Computed values

Crystal	Symmetry	Case	Theory	Remark	Result
InGaZnO4	P2/m	N on O's site next to a vacancy of In, Ga and Zn ordered in rows, charge 0, spin 1, on the In site with 6 O at a mean 2.19 Å and the O site with 1 Ga and 3 In at a mean 2.15 Å, about C1 symmetry, nucleus: N with 1 O at 1.23 Å, 1 Zn at 2.13 Å and 2 In at 2.36 to 2.45 Å, part of the defect and with the most spin	DD-PBE0 on HSE06 geometries	-	¹⁴N isotropic hyperfine coupling constant 9.58 MHz; ¹⁴N dipolar HFCC A_dip (A∥ = A_iso + 2A_dip) -11.7 MHz; ¹⁴N NQCC 1.67 MHz; ∫(ρ↑ − ρ↓) dV over the atom's Voronoi cell 0.864 electrons
GaN	-	N_i–H_i pair, charge +1, spin 1/2, about C1 symmetry, nucleus: N with 1 H at 1.03 Å, 1 N at 1.34 Å and 2 Ga at 1.97 to 1.99 Å, part of the defect, 1.34 Å from the atom with the most spin	hybrid DFT (HSE06)	-	¹⁴N isotropic hyperfine coupling constant 3.13 MHz; ¹⁴N dipolar HFCC A_dip (A∥ = A_iso + 2A_dip) 11.1 MHz; ¹⁴N NQCC 2.95 MHz; EFG asymmetry (V_xx − V_yy)/V_zz 0.47; ∫(ρ↑ − ρ↓) dV over the atom's Voronoi cell 0.167 electrons; s-projected spin magnetization within the atom's PAW sphere 0.003 electrons
beta-Si3N4	-	O_i–Si_N pair, charge 0, spin 1/2, on the N site with 3 Si at a mean 1.74 Å, about C1 symmetry, nucleus: N with 3 Si at 1.72 to 1.75 Å, 3.33 Å from the atom with the most spin	r2SCAN on HSE06 geometries	this charge is never the stable one; in a test radical the isotropic part was over 25% off the all-electron value	¹⁴N isotropic hyperfine coupling constant 4.70 MHz; ¹⁴N dipolar HFCC A_dip (A∥ = A_iso + 2A_dip) 1.34 MHz
cubic BN	F-43m, #216	point defect Va_N, charge 0, spin 1/2, about D2d symmetry, nucleus: N with 4 B at 1.53 to 1.56 Å, 1.53 Å from the atom with the most spin, mean of 8 alike	hybrid DFT (HSE06)	-	¹⁴N isotropic hyperfine coupling constant 6.26 MHz; ¹⁴N dipolar HFCC A_dip (A∥ = A_iso + 2A_dip) 0.94 MHz; ¹⁴N NQCC 0.21 MHz; EFG asymmetry (V_xx − V_yy)/V_zz 0.71; ∫(ρ↑ − ρ↓) dV over the atom's Voronoi cell 0.016 electrons; s-projected spin magnetization within the atom's PAW sphere 0.002 electrons
rutile SnO2	-	H_i–N_O pair, charge +1, spin 1/2, about Cs symmetry, nucleus: N with 3 Sn at 2.10 to 2.13 Å, part of the defect and with the most spin	hybrid DFT (HSE06)	a lower, rearranged state exists	¹⁴N isotropic hyperfine coupling constant 31.9 MHz; ¹⁴N dipolar HFCC A_dip (A∥ = A_iso + 2A_dip) 41.7 MHz; ¹⁴N NQCC 4.13 MHz; EFG asymmetry (V_xx − V_yy)/V_zz 0.04; ∫(ρ↑ − ρ↓) dV over the atom's Voronoi cell 0.937 electrons; s-projected spin magnetization within the atom's PAW sphere 0.023 electrons
AlN	-	Va_N–Va_Al pair, charge +1, spin 1/2, about C1 symmetry, nucleus: N with 3 Al at 1.86 to 1.88 Å, with the most spin	hybrid DFT (HSE06)	-	¹⁴N isotropic hyperfine coupling constant 30.4 MHz; ¹⁴N dipolar HFCC A_dip (A∥ = A_iso + 2A_dip) 36.8 MHz; ¹⁴N NQCC 5.45 MHz; EFG asymmetry (V_xx − V_yy)/V_zz 0.04; ∫(ρ↑ − ρ↓) dV over the atom's Voronoi cell 0.816 electrons; s-projected spin magnetization within the atom's PAW sphere 0.021 electrons
sinoite (Si2N2O)	-	H_i–N_O pair, charge +1, spin 1/2, about Cs symmetry, nucleus: N with 3 Si at 1.70 to 1.74 Å, 2.7 Å from the atom with the most spin, mean of 2 alike	PBEsol on HSE06 geometries	-	¹⁴N isotropic hyperfine coupling constant 6.12 MHz; ¹⁴N dipolar HFCC A_dip (A∥ = A_iso + 2A_dip) 6.62 MHz; ¹⁴N NQCC -1.14 MHz; ∫(ρ↑ − ρ↓) dV over the atom's Voronoi cell 0.130 electrons
alpha-Al2O3	R-3c, #167	point defect N_i, charge 0, spin 1/2, about C1 symmetry, nucleus: N with 1 O at 1.31 Å and 3 Al at 1.87 to 2.04 Å, part of the defect and with the most spin	PBEsol on HSE06 geometries	-	¹⁴N isotropic hyperfine coupling constant 8.41 MHz; ¹⁴N dipolar HFCC A_dip (A∥ = A_iso + 2A_dip) 24.3 MHz; ¹⁴N NQCC -5.60 MHz; ∫(ρ↑ − ρ↓) dV over the atom's Voronoi cell 0.438 electrons
monoclinic Ga2O3	-	point defect N_O, charge 0, spin 1/2, on the O site with 3 Ga at a mean 1.87 Å, about Cs symmetry, nucleus: N with 3 Ga at 1.88 to 1.96 Å, part of the defect and with the most spin	r2SCAN on HSE06 geometries	in a test radical the isotropic part was over 25% off the all-electron value	¹⁴N isotropic hyperfine coupling constant 61.6 MHz; ¹⁴N dipolar HFCC A_dip (A∥ = A_iso + 2A_dip) 41.1 MHz
monoclinic HfZrO4	Pc, #7	point defect N_i, polar orthorhombic phase, Hf and Zr in alternate (001) planes, charge +2, spin 1/2, about C1 symmetry, nucleus: N with 2 O at 1.31 to 1.37 Å, 1 Zr at 2.16 Å and 1 Hf at 2.37 Å, part of the defect and with the most spin	DD-PBE0 on HSE06 geometries	-	¹⁴N isotropic hyperfine coupling constant 34.9 MHz; ¹⁴N dipolar HFCC A_dip (A∥ = A_iso + 2A_dip) 36.0 MHz; ¹⁴N NQCC 4.84 MHz; ∫(ρ↑ − ρ↓) dV over the atom's Voronoi cell 0.573 electrons
monoclinic ZrO2	P21/c, #14	point defect N_i, charge -2, spin 1/2, about C1 symmetry, nucleus: N with 3 Zr at 2.12 to 2.18 Å and 2 O at 2.20 to 2.42 Å, part of the defect and with the most spin	DD-PBE0 on HSE06 geometries	this charge is never the stable one	¹⁴N isotropic hyperfine coupling constant 18.8 MHz; ¹⁴N dipolar HFCC A_dip (A∥ = A_iso + 2A_dip) 34.2 MHz; ¹⁴N NQCC 4.97 MHz; ∫(ρ↑ − ρ↓) dV over the atom's Voronoi cell 0.738 electrons
Si	-	Zn_Si–N_Si pair, charge 0, spin 1/2, about Cs symmetry, nucleus: N with 3 Si at 1.90 Å, part of the defect, 4.1 Å from the atom with the most spin	DD-PBE0 on HSE06 geometries	-	¹⁴N isotropic hyperfine coupling constant -0.32 MHz; ¹⁴N dipolar HFCC A_dip (A∥ = A_iso + 2A_dip) 0.43 MHz; ¹⁴N NQCC -2.10 MHz; ∫(ρ↑ − ρ↓) dV over the atom's Voronoi cell 0.006 electrons
4H-SiC	P63mc	N on C's site next to interstitial F, 4H polytype, charge +1, spin 1/2, on the quasi-cubic site of C, about Cs symmetry, nucleus: N with 3 Si at 1.79 to 1.91 Å and 1 F at 1.95 Å, part of the defect and with the most spin	hybrid DFT (HSE06)	this charge is never the stable one	¹⁴N isotropic hyperfine coupling constant 34.2 MHz; ¹⁴N dipolar HFCC A_dip (A∥ = A_iso + 2A_dip) 35.5 MHz; ¹⁴N NQCC 2.73 MHz; EFG asymmetry (V_xx − V_yy)/V_zz 0.05; ∫(ρ↑ − ρ↓) dV over the atom's Voronoi cell 0.649 electrons; s-projected spin magnetization within the atom's PAW sphere 0.021 electrons
zinc-blende GaAs	F-43m	N on As's site next to a vacancy of Ga, charge -1, spin 1, about Cs symmetry, nucleus: N with 3 Ga at 1.92 Å, part of the defect, 4.34 Å from the atom with the most spin	hybrid DFT (HSE06)	-	¹⁴N isotropic hyperfine coupling constant 0.04 MHz; ¹⁴N dipolar HFCC A_dip (A∥ = A_iso + 2A_dip) 0.20 MHz; ¹⁴N NQCC -3.54 MHz; EFG asymmetry (V_xx − V_yy)/V_zz 0.03; ∫(ρ↑ − ρ↓) dV over the atom's Voronoi cell 0.011 electrons; net p-electron spin within the atom's projector augmented-wave sphere 0.007 electrons